r2SCAN+rVV10 on rescaled r2SCAN geometries predicts that P trapped at a vacancy of Ti in TiSi2 (space group Fddd) (P next to 7 Si and 4 Ti, one Si atom moved from its own site to a site of Ti, including the vacancy's formation, P taken from PH3 with release of H2, removed Ti referred to the pure element) (remark: not checked against measurements) has a heat of solution without zero-point correction of 4.10 eV and a dissolution energy with r2SCAN zero-point correction of 3.90 eV.